First-principles data

harmonic transition-state theory on optB88-vdW//rev-vdW-DF2 gives the formation of iPr-amd* and SiCl3* from SiCl3N(C(CH3)(NCH(CH3)2))(CH(CH3)2)* on the NiSi2(111) surface terminated by Si atoms (iPr-amd: N,N'-diisopropylacetamidinate) (remark: the same calculation in rev-vdW-DF2 missed its lab check on barriers; the saddle is mainly another motion than the bond's breaking) a log10 of the backward rate constant in s⁻¹ (300 °C, per site at unit coverages) of -6.6 and a log10 of the reaction probability per collision from the gas (300 °C) of -9.2.
HISS predicts that interstitial hydrogen neighboring lanthanum incorporated on the hafnium sublattice in baddeleyite-type hafnium dioxide (overall spin moment 1 μB when the defect charge is +1, 0 μB when it is 0, metastable arrangement when it is 0) has a mass-weighted displacement ΔQ between the charge states (+1/0) of 3.61 amu^½ Å and a largest displacement of an atom between the charge states (+1/0) of 0.22 Å.
r²SCAN+rVV10 predicts that the reaction Hf(CH3)3* + F* → Hf vacancy + HfF(CH3)3(g) at a top Hf atom (originally bonded to 6 F) on (100) HfF4 surface (1.52 nm² slab cell) (remark: not checked against measurements) has a desorption energy of the etch product of 2.77 eV.
r2SCAN meta-GGA predicts that interstitially incorporated Li in amorphous SrTiO3 (charge state +1, ground-state site in each structural model, averaged over models) (remark: a learned potential made the glass) has a Bader charge of Li of 0.89 e and a net spin moment of 0 μB.
detailed balance with unit sticking on rev-vdW-DF2 predicts that Mo(N(CH3)2)4 adsorbed on Si-terminated tetragonal MoSi2(112) (remark: this method missed its lab check on binding energies; some starts fell apart, so it may be short-lived) has a log10 of the desorption rate constant in s⁻¹ (200 °C) of 2.6, a log10 of the desorption rate constant in s⁻¹ (300 °C) of 5.5 and a log10 of the desorption rate constant in s⁻¹ (400 °C) of 7.5.
RPBE at r²SCAN's lattice gives interstitial hydrogen neighboring aluminum incorporated on the zirconium sublattice in monoclinic zirconium oxide in No. 14 (q = 0, point group C1) a bond length H-O (at the defect, 72-site cell, one k-point) of 0.978 Å, a distance H···O (to the nearest acceptor that the defect's H faces, 72-site cell, one k-point) of 2.091 Å and a mean distance from Al to 3 O neighbours (for the defect's Al, 72-site cell, one k-point) of 1.918 Å.
r²SCAN ΔSCF on r²SCAN+rVV10 geometries gives an F atom (in F3S; bonded to S; one of 3 alike) of reacted SF6 (split into F3S (on Ir) and 3 × F (on Ir)) on clean Ir(111) (0.98 nm⁻² coverage) (remark: not checked against measurements; other products may be lower) a core-level F 1s binding-energy shift (relative to F bonded to S in gaseous SF6, after adding the adsorbate-free surface's work function) of -2.76 eV, an initial-state part of the F 1s shift (relative to F bonded to S in gaseous SF6, after adding the adsorbate-free surface's work function) of 0.82 eV and a final-state (screening) part of the F 1s shift (relative to F bonded to S in gaseous SF6, after adding the adsorbate-free surface's work function) of -3.58 eV.
PBE0-D3(BJ)/SMD//B3LYP-D4 predicts that the aqueous cleavage of the Si-N bond of Si(NHSiH3)(NH2)2-NHSiH3 (a cluster model of silicon nitride) by water (3 further explicit waters, in pure water, associative path) (remark: this method missed its lab check; the change with temperature is unreliable; ωB97M-V's Si-N barriers are far below those from measured etch rates) has a log10 of the Eyring rate per bond in s⁻¹ (80 °C, in pure water) of 0.4 and a log10 of the Eyring rate per bond in s⁻¹ (160 °C, in pure water) of 1.1.
LAK ΔSCF on r²SCAN geometries predicts that an O atom (of a hydroxyl; neighbours Ga at 1.92 Å (which has 5 O), Ga at 2.06 Å (5 O); H at 0.979 Å; 0.98 Å from the defect) at interstitial H (charge -1; as a hydroxyl; nearest metals Ga at 2.4 Å, Ga at 2.6 Å, Zn at 2.9 Å, In at 2.9 Å and Zn at 3.0 Å) in amorphous InGaZnO4 (remark: a learned potential made the glass; it may ionize in a larger cell; metals trap two of the electrons, and in HSE06 such forms are almost never as stable as charge +1; includes a lasting rearrangement of the glass; without the cell's charged background, about 0.2 eV higher per unit of positive charge) has a core-level O 1s binding-energy shift (relative to its element's mean in the defect-free film) of 1.98 eV.
r2SCAN meta-GGA gives an O atom (bonded to 1 In and 3 Zn; 2.65 Å from the defect) at an O vacancy holding two H (charge 0; as two H on metals; the missing O was bonded to 3 In and 1 Zn; nearest metals In at 2.1 Å, Zn at 2.1 Å, In at 2.2 Å, In at 2.6 Å and Zn at 2.9 Å) in amorphous In-Zn oxide (In:Zn = 1:3) (remark: not checked against measurements; a learned potential made the glass; with the core hole its sign may differ) an initial-state O 1s binding-energy shift (relative to its element's mean in the defect-free film) of 0.12 eV and an initial-state O 1s binding-energy shift (relative to the same atom without the defect) of 0.10 eV.
HSE06 hybrid DFT gives the Si_Ti substitution in the TiN(001)/amorphous HfO2/TiN(001) sandwich containing 5.2 extra O per nm² (0.9 Å from the outermost atomic plane of the electrode at interface 1, coordinated by 5 N and 1 O, 8.6×10¹³ cm⁻²) (remark: one site in one model; the defect moves or rebonds away from this site; includes another atom's leaving its site) a Bader charge of the Si atom of 3.20 e.
rev-vdW-DF2 predicts that the bond-breaking step that turns adsorbed CH2CHCH into adsorbed CHCHCH plus hydrogen adatom on Hf/N-terminated HfN(100) (remark: not checked against measurements; the program warned about an electronic state) has a reaction energy (each species adsorbed separately) of 0.25 eV.
r²SCAN+rVV10 predicts that polar orthorhombic (Pca21) HfO2 with Si on 6.25% of the cation sites ((001) film at -2% biaxial strain, one quasi-random Hf30Si2O64 cell, lowest unconstrained path found for polarization reversal in 32 formula units) (remark: the saddle is unconfirmed) has a volume per cation site (at the transition state) of 32.15 Å³ and a calculated band gap (at the transition state) of 4.94 eV.
rev-vdW-DF2 on r²SCAN+rVV10 geometries predicts that one In atom on free-standing monolayer 1H-MoS2 with Nb in place of one Mo (remark: the same calculation in r2SCAN+rVV10 missed its lab check) has a binding energy (at its deepest site, against the free atom, positive if bound) of 3.18 eV, an energy relative to the free atom (at the transition state for passing through) of 4.93 eV, an energy relative to an adatom on the pristine sheet (at its deepest site) of -1.91 eV and an energy relative to an adatom on the pristine sheet (at the transition state for passing through) of 6.20 eV.
ωB97X-D3(BJ) gives gaseous SeH(SH) (name: hydrido(sulfanyl)selenium) a harmonic wavenumber (mode 1 of 6 in ascending order) of 412 cm-1, a harmonic wavenumber (mode 2 of 6 in ascending order) of 440 cm-1, a harmonic wavenumber (mode 3 of 6 in ascending order) of 814 cm-1, a harmonic wavenumber (mode 4 of 6 in ascending order) of 879 cm-1, a harmonic wavenumber (mode 5 of 6 in ascending order) of 2456 cm-1 and a harmonic wavenumber (mode 6 of 6 in ascending order) of 2737 cm-1.
HSE06 on r²SCAN geometries gives a Zn atom (bonded to 4 O; 3.91 Å from the defect) at an O vacancy (charge 0; the missing O was bonded to 2 In and 2 Zn; nearest metals Zn at 1.8 Å, In at 1.9 Å, Zn at 2.2 Å, In at 2.5 Å and In at 2.9 Å) in amorphous indium gallium zinc oxide with an atomic ratio of In:Ga:Zn = 2:1:2 (remark: such values missed their lab check; a learned potential made the glass; it may ionize in a larger cell) a quadrupole coupling C_Q of ⁶⁷Zn of -26.4 MHz.
a collision-limit estimate on ωB97M-V//PBE0-D3(BJ) predicts that the gas-phase reaction SiPh(OMe)3 → SiPh(OMe)2 + OMe (remark: not checked against measurements) has a log10 of an upper bound on the high-pressure rate constant in s⁻¹ (200 °C) of -37.5, a log10 of an upper bound on the high-pressure rate constant in s⁻¹ (300 °C) of -27.6 and a log10 of an upper bound on the high-pressure rate constant in s⁻¹ (400 °C) of -20.6.
transition-state theory on rev-vdW-DF2//r²SCAN+rVV10 gives the reaction O-H* + RuCp2 → O-Ru(C5H5)* + CpH (RuCp2 = bis(cyclopentadienyl)ruthenium) at a full inhibitor layer of butylphosphonic acid (bound by BuPO3H2 + OH* → PC4H10O3* + H2O; 3.4 per nm²) on amorphous SiO2 with 4.1×10¹⁴ OH/cm² (1.45 nm² supercell, gas pressure 10 Pa) (remark: not checked against measurements; a structure isn't fully relaxed; from a constrained structure, not a true saddle; one patch of a glass that a learned potential made; the final products' energy is unknown; the slab has a lower form; with estimated vibrations) a log10 of the net rate per site in s⁻¹, ignoring competing reactions (150 °C) of -74.6, a log10 of the net rate per site in s⁻¹, ignoring competing reactions (250 °C) of -60.5 and a log10 of the net rate per site in s⁻¹, ignoring competing reactions (350 °C) of -50.9.
rev-vdW-DF2 gives an ordered monolayer of the amine C12H27N (R-NH2 → RNH2*, R = dodecyl) on clean Ru(0001) (molecules packed at 5.29 per nm², 1 to a cell) (remark: this kind of calculation missed its lab check) a monolayer thickness (from the uncoated surface's top atom to the molecules', not counting H) of 17.3 Å.
HSE06 hybrid DFT gives Ge on Si's site next to a vacancy of Si in diamond cubic Si in Fd-3m (net spin 0 μB at charge +2 and 1 μB at charge +1) (remark: such energies were too low in their lab check) a vertical emission energy if radiative (electron capture at charge +2) of 0.96 eV and a vertical photoionization energy (hole release from charge +2) of 0.18 eV.
HSE06 ΔSCF on r²SCAN+rVV10 geometries predicts that a surface N atom (bonded to 3 Ga, and to Mo of the adsorbate; 0.1 Å above the adsorbate-free surface's top heavy atom; one of 2 alike) beside the adsorbed product of the step MoO2Cl2 → MoO2Cl* + Cl* on GaN(10-10) (clean surface) (1.01 nm⁻² coverage) (remark: its lab check passed, but had no case like this; the product may have lower forms) has a core-level N 1s binding energy (from the vacuum level of the adsorbate-free surface, calibrated to one measured line) of 402.10 eV and a core-level N 1s binding-energy shift (relative to the substrate's own line) of 0.31 eV.
DFT (PBEsol) gives antipolar orthorhombic (Pbca) ZrO2 with Ti on 6.25% of the cation sites (clamped to the polar phase's (001) plane at 0% biaxial strain, in its own lowest orientation, one quasi-random Zr30Ti2O64 cell) (remark: not checked against measurements) a shortest edge of the pseudocubic cell of 5.002 Å, a middle edge of the pseudocubic cell of 5.030 Å and a longest edge of the pseudocubic cell of 5.249 Å.
optB88-vdW//rev-vdW-DF2 gives the reaction Ti(C2H5)Br3* → Ti(C2H4)Br3* + H* on Al-terminated Al3Ti(110) (remark: this method puts whole depositions too far uphill) a reaction energy (each species adsorbed separately) of 0.37 eV.
HSE06 hybrid DFT predicts that Zr on Zn's site in ZnTe in F-43m (with the pure elements as reservoirs) (remark: a hybrid suits this metal reservoir poorly; not checked against measurements) has a formation energy with Fermi level in mid gap of 1.15 eV, a most stable charge with Fermi level in mid gap of 1 e, a formation energy with Fermi level at valence band top (charge +2) of -0.62 eV, a formation energy with Fermi level at valence band top (charge +1) of -0.01 eV, a formation energy with Fermi level at valence band top (charge 0) of 1.36 eV and a formation energy with Fermi level at valence band top (charge -1) of 3.40 eV.
PBE0-D3(BJ) predicts that the gas-phase reaction [Sb(OSiMe3)3]2 → 2 Sb(OSiMe3)3 (remark: not checked against measurements; the dimer is a loose pair) has a dissociation enthalpy at 298 K of 69.7 kJ/mol and a reaction entropy at 298 K and 1 bar of 242 J/(mol K).
RPBE//rev-vdW-DF2 predicts that TiCl3 adsorbed on Si-terminated C54-TiSi2(111) (remark: the same calculation in rev-vdW-DF2 missed its lab check on binding energies) has a harmonic free energy of adsorption at 10 Pa (200 °C) of 0.42 eV, a harmonic free energy of adsorption at 10 Pa (300 °C) of 0.68 eV and a harmonic free energy of adsorption at 10 Pa (400 °C) of 0.93 eV.
scalar-relativistic r²SCAN gives a free pair of neutral vanadium and rhodium atoms (CM-frame energies, classical scattering off the repulsive wall of the lowest electronic state found) (remark: not checked against measurements) a momentum-transfer cross section (at 100 eV) of 3.64 Å², a momentum-transfer cross section (at 300 eV) of 2.37 Å², a momentum-transfer cross section (at 1000 eV) of 1.35 Å² and a momentum-transfer cross section (at 3000 eV) of 0.705 Å².
r²SCAN+rVV10//rev-vdW-DF2 gives Al(CH3CH(CH2)CH3)2(CH2CHCH2) adsorbed on Al/Ni-terminated NiAl(110) (remark: the same calculation in rev-vdW-DF2 missed its lab check; some starts fell apart, so it may be short-lived) an adsorption energy (negative if bound) of -1.83 eV and a formation energy (against Al(s), CH4(g) and H2(g)) of 7.61 eV.
r²SCAN+rVV10 gives polar orthorhombic (Pca21) Hf0.25Zr0.75O2 with Sr on 3.12% of the cation sites and compensating vacancies on 1.56% of the O sites (stress-free, one quasi-random Zr24Hf7SrO63 cell) an effective coordination number of O of 3.4 and a mean bond length of O of 2.141 Å.
r²SCAN + Boltzmann transport with a constant mean free path predicts that LuNi4P2 in No. 136 (DFT-r2SCAN optimised crystal structure) (remark: not checked against measurements) has a transverse orbital magnetoresistance Δρ/ρ (averaged over three axes, with field times mean free path at 100 T nm) of 3.5 %, a transverse orbital magnetoresistance Δρ/ρ (averaged over three axes, with field times mean free path at 1000 T nm) of 65 %, a longitudinal orbital magnetoresistance Δρ/ρ (averaged over three axes, with field times mean free path at 100 T nm) of 1.6 % and a longitudinal orbital magnetoresistance Δρ/ρ (averaged over three axes, with field times mean free path at 1000 T nm) of 24 %.
harmonic transition-state theory on rev-vdW-DF2 predicts that the bond-breaking step that turns adsorbed AlBr2 into adsorbed AlBr plus bromine adatom on Al/Sc-terminated Al3Sc(111) (remark: this method missed its lab check on barriers) has a log10 of the forward rate constant in s⁻¹ (200 °C) of 11.3, a log10 of the forward rate constant in s⁻¹ (300 °C) of 11.5, a log10 of the forward rate constant in s⁻¹ (400 °C) of 11.7 and a log10 of the backward rate constant in s⁻¹ (300 °C, per site at unit coverages) of 10.1.
DD-RSH-CAM gives silver incorporated on the molybdenum sublattice in molybdenite (molybdenum(IV) sulfide) in No. 194 (remark: a further charge may be stable) a highest stable charge of 0.00 e.